First-principles data

Crystal, System, Functional, Remark, Shortest bond length Si-Ni [Å], Longest bond length Si-Ni [Å], Bond length Si-Si [Å], Bond length Si-S (to the adsorbate) [Å]
pristine NiSi(010) in the Pnma setting with b as the smallest lattice parameter, "surface Si atom (bonded to 4 Ni and Si, and to S of the adsorbate; level with the adsorbate-free surface's top heavy atom) beside reacted EtSH (split into C2H5S (on Si) and H (on Si)), adsorbate coverage of 0.89 per nm²", r2SCAN+rVV10, "the thin slab distorts; the surface is metastable, as it has a lower form; other products may be lower", 2.25, 2.38, 2.48, 2.30